Simulation summary

| compound | case | theory | remark | result |
|---|---|---|---|---|
| homogeneous gas reaction in which TiF4 and SnCl4 swap ligands to yield TiClF3 and SnCl3F | - | transition-state theory with Eckart tunneling on r2SCAN-D4//ωB97X-D3(BJ) | not checked against measurements | log10 of the high-pressure-limit rate constant (cm³ molecule⁻¹ s⁻¹) at 100 °C -17.3; log10 of the high-pressure-limit rate constant (cm³ molecule⁻¹ s⁻¹) at 200 °C -16.6; log10 of the high-pressure-limit rate constant (cm³ molecule⁻¹ s⁻¹) at 300 °C -16.2; log10 of the high-pressure-limit rate constant (cm³ molecule⁻¹ s⁻¹) at 400 °C -15.8 |
| gas-phase reaction MoO2(acac)2 + cyclo[NHSiH2NHSiH2] → MoO(cyclo[NSiH2NHSiH2])(acac)2(OH) | second reactant: a molecular model of a silazane ring of two Si; surface modeled: silicon nitride; acac: acetylacetonate | transition-state theory with Eckart tunneling on r2SCAN-D4//ωB97X-D3(BJ) | not checked against measurements; a structure keeps a stray imaginary mode | log10 of the high-pressure-limit rate constant (cm³ molecule⁻¹ s⁻¹) at 100 °C -30.5; log10 of the high-pressure-limit rate constant (cm³ molecule⁻¹ s⁻¹) at 200 °C -27.7; log10 of the high-pressure-limit rate constant (cm³ molecule⁻¹ s⁻¹) at 300 °C -25.7; log10 of the high-pressure-limit rate constant (cm³ molecule⁻¹ s⁻¹) at 400 °C -24.3 |
| gas-phase abstraction Cu(P(CH3)3)(acac) + OH → Cu(P(CH2)(CH3)2)(acac) + H2O | acac: acetylacetonate | transition-state theory with Eckart tunneling on PW6B95-D3(BJ)//ωB97X-D3(BJ) | not checked against measurements; in ωB97M-V at 300 °C it's limited by collisions, so only an upper bound; overstated, as the saddle lies below the reactants; the pair may be trapped as a complex | log10 of the high-pressure-limit rate constant (cm³ molecule⁻¹ s⁻¹) at 100 °C -9.3; log10 of the high-pressure-limit rate constant (cm³ molecule⁻¹ s⁻¹) at 200 °C -9.2; log10 of the high-pressure-limit rate constant (cm³ molecule⁻¹ s⁻¹) at 300 °C -9.2; log10 of the high-pressure-limit rate constant (cm³ molecule⁻¹ s⁻¹) at 400 °C -9.2 |
| insertion channel of the gas-phase SiHCl + RhCl3 reaction leading to Rh(SiHCl2)Cl2 | - | transition-state theory with Eckart tunneling on PW6B95-D3(BJ)//ωB97X-D3(BJ) | the same calculation in ωB97M-V missed its lab check on rates; in ωB97M-V at 300 °C it's limited by collisions, so only an upper bound; a ground state's spin is unsure; overstated, as the saddle lies below the reactants; may be far slower at low pressure | log10 of the high-pressure-limit rate constant (cm³ molecule⁻¹ s⁻¹) at 100 °C -9.5; log10 of the high-pressure-limit rate constant (cm³ molecule⁻¹ s⁻¹) at 200 °C -9.5; log10 of the high-pressure-limit rate constant (cm³ molecule⁻¹ s⁻¹) at 300 °C -9.4; log10 of the high-pressure-limit rate constant (cm³ molecule⁻¹ s⁻¹) at 400 °C -9.4 |
| gas-phase reaction Si(NH2)(OCH3)3 + NH3 → Si(NH2)2(OCH3)2 + CH3OH | - | transition-state theory with Eckart tunneling on ωB97M-V//ωB97X-D3(BJ) | this method missed its lab check on rates | log10 of the high-pressure-limit rate constant (cm³ molecule⁻¹ s⁻¹) at 100 °C -29.9; log10 of the high-pressure-limit rate constant (cm³ molecule⁻¹ s⁻¹) at 200 °C -26.7; log10 of the high-pressure-limit rate constant (cm³ molecule⁻¹ s⁻¹) at 300 °C -24.6; log10 of the high-pressure-limit rate constant (cm³ molecule⁻¹ s⁻¹) at 400 °C -23.0 |
| gas-phase abstraction Pt(CH3)3Cp + CH3 → Pt(CH2)(CH3)2Cp + CH4 | - | transition-state theory with Eckart tunneling on PBE0-D3(BJ)//ωB97X-D3(BJ) | not checked against measurements | log10 of the high-pressure-limit rate constant (cm³ molecule⁻¹ s⁻¹) at 100 °C -17.0; log10 of the high-pressure-limit rate constant (cm³ molecule⁻¹ s⁻¹) at 200 °C -16.4; log10 of the high-pressure-limit rate constant (cm³ molecule⁻¹ s⁻¹) at 300 °C -15.9; log10 of the high-pressure-limit rate constant (cm³ molecule⁻¹ s⁻¹) at 400 °C -15.5 |
| the gas-phase oxidative addition RhCl3 + CH4 → RhH(CH3)Cl3 | - | transition-state theory with Eckart tunneling on r2SCAN-D4//ωB97X-D3(BJ) | the same calculation in ωB97M-V missed its lab check on rates; a ground state's spin is unsure; a lower saddle may exist; needs a change of spin, so may be far slower; may be far slower at low pressure; a path in another spin may be far faster | log₁₀ k∞ at 100 °C (triplet PES, k∞ in cm³ molec⁻¹ s⁻¹) -19.5; log₁₀ k∞ at 200 °C (triplet PES, k∞ in cm³ molec⁻¹ s⁻¹) -17.9; log₁₀ k∞ at 300 °C (triplet PES, k∞ in cm³ molec⁻¹ s⁻¹) -16.8; log₁₀ k∞ at 400 °C (triplet PES, k∞ in cm³ molec⁻¹ s⁻¹) -16.0 |
| formation of IrH(CO)2 and GeH3OC(CH3)(CHC(CH3)(O)) from Ir(acac)(CO)2 and GeH4 via gas-phase ligand exchange | acac: acetylacetonate | transition-state theory with Eckart tunneling on ωB97M-V//ωB97X-D3(BJ) | not checked against measurements | log10 of the high-pressure-limit rate constant (cm³ molecule⁻¹ s⁻¹) at 100 °C -34.4; log10 of the high-pressure-limit rate constant (cm³ molecule⁻¹ s⁻¹) at 200 °C -28.5; log10 of the high-pressure-limit rate constant (cm³ molecule⁻¹ s⁻¹) at 300 °C -25.5; log10 of the high-pressure-limit rate constant (cm³ molecule⁻¹ s⁻¹) at 400 °C -23.6 |
| Ir(acac)(cod)(g) + H2O2(g) → Ir(OOH)(cod)(g) + Hacac(g) | Hacac: acetylacetone (enol), acac: acetylacetonate, cod: 1,5-cyclooctadiene | transition-state theory with Eckart tunneling on PW6B95-D3(BJ)//ωB97X-D3(BJ) | the same calculation in ωB97M-V missed its lab check on rates; in ωB97M-V at 300 °C it's limited by the products' separation, so only an upper bound; a species has a lower, rearranged form; a species is a high-lying singlet, not what would really form | log10 of the high-pressure-limit rate constant (cm³ molecule⁻¹ s⁻¹) at 100 °C -23.1; log10 of the high-pressure-limit rate constant (cm³ molecule⁻¹ s⁻¹) at 200 °C -20.0; log10 of the high-pressure-limit rate constant (cm³ molecule⁻¹ s⁻¹) at 300 °C -18.7; log10 of the high-pressure-limit rate constant (cm³ molecule⁻¹ s⁻¹) at 400 °C -18.0 |
| the gas-phase ligand exchange RuOF4 + SiH2I2 → RuOF3I + SiH2FI | - | transition-state theory with Eckart tunneling on CCSD(T)//ωB97X-D3(BJ) | not checked against measurements; its basis overbinds saddles with such heavy atoms, so the barrier is probably too low | log10 of the high-pressure-limit rate constant (cm³ molecule⁻¹ s⁻¹) at 100 °C -17.0; log10 of the high-pressure-limit rate constant (cm³ molecule⁻¹ s⁻¹) at 200 °C -16.5; log10 of the high-pressure-limit rate constant (cm³ molecule⁻¹ s⁻¹) at 300 °C -16.2; log10 of the high-pressure-limit rate constant (cm³ molecule⁻¹ s⁻¹) at 400 °C -16.0 |
| gas-phase reaction AlH(CH3)2 + HBr → AlH(CH3)Br + CH4 | - | transition-state theory with Eckart tunneling on ωB97M-V//ωB97X-D3(BJ) | this method missed its lab check on rates | log10 of the high-pressure-limit rate constant (cm³ molecule⁻¹ s⁻¹) at 100 °C -13.8; log10 of the high-pressure-limit rate constant (cm³ molecule⁻¹ s⁻¹) at 200 °C -13.6; log10 of the high-pressure-limit rate constant (cm³ molecule⁻¹ s⁻¹) at 300 °C -13.5; log10 of the high-pressure-limit rate constant (cm³ molecule⁻¹ s⁻¹) at 400 °C -13.3 |
| gas-phase reaction SiH2I2 + CH3SH → SiH2ISCH3 + HI | - | transition-state theory with Eckart tunneling on ωB97M-V//ωB97X-D3(BJ) | this method missed its lab check on rates; part of the path wasn't followed, so the barrier may be higher | log10 of the high-pressure-limit rate constant (cm³ molecule⁻¹ s⁻¹) at 100 °C -24.8; log10 of the high-pressure-limit rate constant (cm³ molecule⁻¹ s⁻¹) at 200 °C -22.6; log10 of the high-pressure-limit rate constant (cm³ molecule⁻¹ s⁻¹) at 300 °C -21.1; log10 of the high-pressure-limit rate constant (cm³ molecule⁻¹ s⁻¹) at 400 °C -20.1 |
| homogeneous gas reaction in which TiF4 and GeH4 swap ligands to yield TiHF3 and GeH3F | - | transition-state theory with Eckart tunneling on PW6B95-D3(BJ)//ωB97X-D3(BJ) | not checked against measurements | log10 of the high-pressure-limit rate constant (cm³ molecule⁻¹ s⁻¹) at 100 °C -31.3; log10 of the high-pressure-limit rate constant (cm³ molecule⁻¹ s⁻¹) at 200 °C -27.3; log10 of the high-pressure-limit rate constant (cm³ molecule⁻¹ s⁻¹) at 300 °C -24.6; log10 of the high-pressure-limit rate constant (cm³ molecule⁻¹ s⁻¹) at 400 °C -22.7 |
| gas-phase abstraction Ir(EtCp)(CO)2 + Cl → Ir(cyclo[C(CH2CH2)CHCHCHCH])(CO)2 + HCl | - | transition-state theory with Eckart tunneling on PW6B95-D3(BJ)//ωB97X-D3(BJ) | not checked against measurements; the pair may be trapped as a complex | log10 of the high-pressure-limit rate constant (cm³ molecule⁻¹ s⁻¹) at 100 °C -9.7; log10 of the high-pressure-limit rate constant (cm³ molecule⁻¹ s⁻¹) at 200 °C -10.0; log10 of the high-pressure-limit rate constant (cm³ molecule⁻¹ s⁻¹) at 300 °C -10.3; log10 of the high-pressure-limit rate constant (cm³ molecule⁻¹ s⁻¹) at 400 °C -10.5 |
| the gas-phase protolysis GeCl2I2 + HI → GeClI3 + HCl | - | transition-state theory with Eckart tunneling on PW6B95-D3(BJ)//ωB97X-D3(BJ) | the same calculation in ωB97M-V missed its lab check on rates | log10 of the high-pressure-limit rate constant (cm³ molecule⁻¹ s⁻¹) at 100 °C -31.3; log10 of the high-pressure-limit rate constant (cm³ molecule⁻¹ s⁻¹) at 200 °C -27.6; log10 of the high-pressure-limit rate constant (cm³ molecule⁻¹ s⁻¹) at 300 °C -25.1; log10 of the high-pressure-limit rate constant (cm³ molecule⁻¹ s⁻¹) at 400 °C -23.4 |
| the gas-phase ligand exchange SnH(CH3)3 + SiH4 → SnH2(CH3)2 + SiH3CH3 | - | transition-state theory with Eckart tunneling on PW6B95-D3(BJ)//ωB97X-D3(BJ) | not checked against measurements | log10 of the high-pressure-limit rate constant (cm³ molecule⁻¹ s⁻¹) at 100 °C -48.2; log10 of the high-pressure-limit rate constant (cm³ molecule⁻¹ s⁻¹) at 200 °C -40.8; log10 of the high-pressure-limit rate constant (cm³ molecule⁻¹ s⁻¹) at 300 °C -35.9; log10 of the high-pressure-limit rate constant (cm³ molecule⁻¹ s⁻¹) at 400 °C -32.5 |
| homogeneous gas reaction in which Pt(CH2CHCH2)2 and Ga(CH3)3 swap ligands to yield Pt(CH2CHCH2)(CH3) and Ga(CH2CHCH2)(CH3)2 | - | transition-state theory with Eckart tunneling on r2SCAN-D4//ωB97X-D3(BJ) | not checked against measurements; a lower saddle may exist | log10 of the high-pressure-limit rate constant (cm³ molecule⁻¹ s⁻¹) at 100 °C -24.1; log10 of the high-pressure-limit rate constant (cm³ molecule⁻¹ s⁻¹) at 200 °C -20.6; log10 of the high-pressure-limit rate constant (cm³ molecule⁻¹ s⁻¹) at 300 °C -19.1; log10 of the high-pressure-limit rate constant (cm³ molecule⁻¹ s⁻¹) at 400 °C -18.5 |
| gas-phase abstraction pathway from Hf(CH3O)4 + F to Hf(CH3O)3(HCHO) + HF | - | transition-state theory with Eckart tunneling on PBE0-D3(BJ)//ωB97X-D3(BJ) | not checked against measurements; in ωB97M-V at 300 °C it's limited by collisions, so only an upper bound; overstated, as the saddle lies below the reactants | log10 of the high-pressure-limit rate constant (cm³ molecule⁻¹ s⁻¹) at 100 °C -9.3; log10 of the high-pressure-limit rate constant (cm³ molecule⁻¹ s⁻¹) at 200 °C -9.2; log10 of the high-pressure-limit rate constant (cm³ molecule⁻¹ s⁻¹) at 300 °C -9.2; log10 of the high-pressure-limit rate constant (cm³ molecule⁻¹ s⁻¹) at 400 °C -9.2 |
| the gas-phase protolysis In(CH3)2Cl + HCl → In(CH3)Cl2 + CH4 | - | transition-state theory with Eckart tunneling on r2SCAN-D4//ωB97X-D3(BJ) | the same calculation in ωB97M-V missed its lab check on rates | log10 of the high-pressure-limit rate constant (cm³ molecule⁻¹ s⁻¹) at 100 °C -15.5; log10 of the high-pressure-limit rate constant (cm³ molecule⁻¹ s⁻¹) at 200 °C -15.0; log10 of the high-pressure-limit rate constant (cm³ molecule⁻¹ s⁻¹) at 300 °C -14.6; log10 of the high-pressure-limit rate constant (cm³ molecule⁻¹ s⁻¹) at 400 °C -14.3 |
| gas-phase reaction Hf(CH3CH(CH3)O)4 + SiH3NHSiH3 → Hf(CH3CH(CH3)O)3(N(SiH3)2) + CH3CH(CH3)OH | second reactant: a molecular model of an imide bridge; surface modeled: silicon nitride | transition-state theory with Eckart tunneling on ωB97M-V//ωB97X-D3(BJ) | not checked against measurements; overstated, as the saddle lies below the reactants | log10 of the high-pressure-limit rate constant (cm³ molecule⁻¹ s⁻¹) at 100 °C -17.9; log10 of the high-pressure-limit rate constant (cm³ molecule⁻¹ s⁻¹) at 200 °C -17.9; log10 of the high-pressure-limit rate constant (cm³ molecule⁻¹ s⁻¹) at 300 °C -17.8; log10 of the high-pressure-limit rate constant (cm³ molecule⁻¹ s⁻¹) at 400 °C -17.7 |
| the gas-phase protolysis MoF6 + CH3CH2OH → Mo(CH3CH2O)F5 + HF | - | transition-state theory with Eckart tunneling on PBE0-D3(BJ)//ωB97X-D3(BJ) | the same calculation in ωB97M-V missed its lab check on rates | log10 of the high-pressure-limit rate constant (cm³ molecule⁻¹ s⁻¹) at 100 °C -20.5; log10 of the high-pressure-limit rate constant (cm³ molecule⁻¹ s⁻¹) at 200 °C -19.3; log10 of the high-pressure-limit rate constant (cm³ molecule⁻¹ s⁻¹) at 300 °C -18.5; log10 of the high-pressure-limit rate constant (cm³ molecule⁻¹ s⁻¹) at 400 °C -17.9 |
| gas-phase reaction WCl3F2 + HF → WCl2F3 + HCl | - | transition-state theory with Eckart tunneling on r2SCAN-D4//ωB97X-D3(BJ) | the same calculation in ωB97M-V missed its lab check on rates; overstated, as the saddle lies below the reactants; strong spin-orbit coupling is left out | log10 of the high-pressure-limit rate constant (cm³ molecule⁻¹ s⁻¹) at 100 °C -9.4; log10 of the high-pressure-limit rate constant (cm³ molecule⁻¹ s⁻¹) at 200 °C -9.9; log10 of the high-pressure-limit rate constant (cm³ molecule⁻¹ s⁻¹) at 300 °C -10.4; log10 of the high-pressure-limit rate constant (cm³ molecule⁻¹ s⁻¹) at 400 °C -10.7 |
| the gas-phase protolysis Ni(CH2CHCH2)Cp + HBr → Ni(CH2CHCH2)Br + CpH | - | transition-state theory with Eckart tunneling on PBE0-D3(BJ)//ωB97X-D3(BJ) | the same calculation in ωB97M-V missed its lab check on rates | log10 of the high-pressure-limit rate constant (cm³ molecule⁻¹ s⁻¹) at 100 °C -18.4; log10 of the high-pressure-limit rate constant (cm³ molecule⁻¹ s⁻¹) at 200 °C -17.4; log10 of the high-pressure-limit rate constant (cm³ molecule⁻¹ s⁻¹) at 300 °C -16.7; log10 of the high-pressure-limit rate constant (cm³ molecule⁻¹ s⁻¹) at 400 °C -16.2 |
| gas-phase protolysis WHCp2I + HI → WCp2I2 + H2 | - | transition-state theory with Eckart tunneling on ωB97M-V//ωB97X-D3(BJ) | this method missed its lab check on rates | log10 of the high-pressure-limit rate constant (cm³ molecule⁻¹ s⁻¹) at 100 °C -29.4; log10 of the high-pressure-limit rate constant (cm³ molecule⁻¹ s⁻¹) at 200 °C -25.9; log10 of the high-pressure-limit rate constant (cm³ molecule⁻¹ s⁻¹) at 300 °C -23.6; log10 of the high-pressure-limit rate constant (cm³ molecule⁻¹ s⁻¹) at 400 °C -21.9 |
| gas-phase abstraction Al(CH3CH(CH3)O)(CH3)2 + CF3 → Al(CH3CH(CH3)O)(CH2)(CH3) + CHF3 | - | transition-state theory with Eckart tunneling on r2SCAN-D4//ωB97X-D3(BJ) | - | log10 of the high-pressure-limit rate constant (cm³ molecule⁻¹ s⁻¹) at 100 °C -17.0; log10 of the high-pressure-limit rate constant (cm³ molecule⁻¹ s⁻¹) at 200 °C -16.7; log10 of the high-pressure-limit rate constant (cm³ molecule⁻¹ s⁻¹) at 300 °C -16.5; log10 of the high-pressure-limit rate constant (cm³ molecule⁻¹ s⁻¹) at 400 °C -16.3 |
| the gas-phase reaction MoH2Cp2 + Si(NH2)4 → MoH(NHSi(NH2)3)Cp2 + H2 | second reactant: a molecular model of an amino group; surface modeled: silicon nitride | transition-state theory with Eckart tunneling on PW6B95-D3(BJ)//ωB97X-D3(BJ) | not checked against measurements | log10 of the high-pressure-limit rate constant (cm³ molecule⁻¹ s⁻¹) at 100 °C -53.9; log10 of the high-pressure-limit rate constant (cm³ molecule⁻¹ s⁻¹) at 200 °C -45.7; log10 of the high-pressure-limit rate constant (cm³ molecule⁻¹ s⁻¹) at 300 °C -40.3; log10 of the high-pressure-limit rate constant (cm³ molecule⁻¹ s⁻¹) at 400 °C -36.5 |
| the gas-phase oxidative addition Ir(CH2CHCH2)(CO)2 + CH3OH → IrH(CH2CHCH2)(CH3O)(CO)2 | - | transition-state theory with Eckart tunneling on CCSD(T)//ωB97X-D3(BJ) | the same calculation in ωB97M-V missed its lab check on rates; may be far slower at low pressure; its basis overbinds saddles with such heavy atoms, so the barrier is probably too low | log10 of the high-pressure-limit rate constant (cm³ molecule⁻¹ s⁻¹) at 100 °C -32.7; log10 of the high-pressure-limit rate constant (cm³ molecule⁻¹ s⁻¹) at 200 °C -29.0; log10 of the high-pressure-limit rate constant (cm³ molecule⁻¹ s⁻¹) at 300 °C -26.5; log10 of the high-pressure-limit rate constant (cm³ molecule⁻¹ s⁻¹) at 400 °C -24.7 |
| gas-phase protolysis ScCp2Cl + HI → ScCpClI + CpH | - | transition-state theory with Eckart tunneling on PW6B95-D3(BJ)//ωB97X-D3(BJ) | the same calculation in ωB97M-V missed its lab check on rates | log10 of the high-pressure-limit rate constant (cm³ molecule⁻¹ s⁻¹) at 100 °C -15.0; log10 of the high-pressure-limit rate constant (cm³ molecule⁻¹ s⁻¹) at 200 °C -14.8; log10 of the high-pressure-limit rate constant (cm³ molecule⁻¹ s⁻¹) at 300 °C -14.7; log10 of the high-pressure-limit rate constant (cm³ molecule⁻¹ s⁻¹) at 400 °C -14.5 |
| gas-phase reaction TaBr3I2 + HI → TaBr2I3 + HBr | - | transition-state theory with Eckart tunneling on PW6B95-D3(BJ)//ωB97X-D3(BJ) | the same calculation in ωB97M-V missed its lab check on rates | log10 of the high-pressure-limit rate constant (cm³ molecule⁻¹ s⁻¹) at 100 °C -16.3; log10 of the high-pressure-limit rate constant (cm³ molecule⁻¹ s⁻¹) at 200 °C -15.8; log10 of the high-pressure-limit rate constant (cm³ molecule⁻¹ s⁻¹) at 300 °C -15.4; log10 of the high-pressure-limit rate constant (cm³ molecule⁻¹ s⁻¹) at 400 °C -15.1 |
| homogeneous gas reaction in which IrCl(CO)3 and SiH(CH3)3 swap ligands to yield IrH(CO)3 and SiCl(CH3)3 | - | transition-state theory with Eckart tunneling on PW6B95-D3(BJ)//ωB97X-D3(BJ) | not checked against measurements | log10 of the high-pressure-limit rate constant (cm³ molecule⁻¹ s⁻¹) at 100 °C -21.3; log10 of the high-pressure-limit rate constant (cm³ molecule⁻¹ s⁻¹) at 200 °C -20.2; log10 of the high-pressure-limit rate constant (cm³ molecule⁻¹ s⁻¹) at 300 °C -19.4; log10 of the high-pressure-limit rate constant (cm³ molecule⁻¹ s⁻¹) at 400 °C -18.8 |
| homogeneous gas reaction in which MoO2Cl2 and BBr3 swap ligands to yield MoO2BrCl and BBr2Cl | - | transition-state theory with Eckart tunneling on CCSD(T)//ωB97X-D3(BJ) | not checked against measurements; its basis overbinds saddles with such heavy atoms, so the barrier is probably too low | log10 of the high-pressure-limit rate constant (cm³ molecule⁻¹ s⁻¹) at 100 °C -19.1; log10 of the high-pressure-limit rate constant (cm³ molecule⁻¹ s⁻¹) at 200 °C -18.3; log10 of the high-pressure-limit rate constant (cm³ molecule⁻¹ s⁻¹) at 300 °C -17.8; log10 of the high-pressure-limit rate constant (cm³ molecule⁻¹ s⁻¹) at 400 °C -17.4 |
| vapor-phase silylation Pt(acac)2 + SiH2Cl2 → Pt(SiHCl2)(acac) + Hacac | Hacac: acetylacetone (enol), acac: acetylacetonate | transition-state theory with Eckart tunneling on r2SCAN-D4//ωB97X-D3(BJ) | not checked against measurements | log10 of the high-pressure-limit rate constant (cm³ molecule⁻¹ s⁻¹) at 100 °C -26.9; log10 of the high-pressure-limit rate constant (cm³ molecule⁻¹ s⁻¹) at 200 °C -24.2; log10 of the high-pressure-limit rate constant (cm³ molecule⁻¹ s⁻¹) at 300 °C -22.4; log10 of the high-pressure-limit rate constant (cm³ molecule⁻¹ s⁻¹) at 400 °C -21.2 |